DFT results

Mg4PdCu (I422, No. 97)
functional: r²SCAN
volume-normalised absorption cross-section of a small spherical particle in water over 400–700 nm: 18 μm²/μm³
volume-normalised absorption cross-section of a small spherical particle in water over 700–1350 nm: 2.9 μm²/μm³

TlSn2VCl8 (P-1, No. 2)
functional: r²SCAN+U+rVV10
energy above hull (E_hull): 45 meV per atom
ρ: 4.02 g/cc
spin-orbit-corrected formation energy per atom: -1.232 eV per atom

PbBeGeO4 (Cm)
functional: r²SCAN
Pb 6s electron count per atom (filled states): 1.8
centroid of the occupied Pb 6s PDOS (E_VBM = 0): -4.93 eV
Pb 6p electron count per atom (filled states): 0.9
centroid of the occupied Pb 6p PDOS (E_VBM = 0): -2.50 eV
Ge 4s electron count per atom (filled states): 0.6
centroid of the occupied Ge 4s PDOS (E_VBM = 0): -7.41 eV

Y3Co7Ni2 (R-3m)
functional: r²SCAN
atomic volume: 14 A^3/atom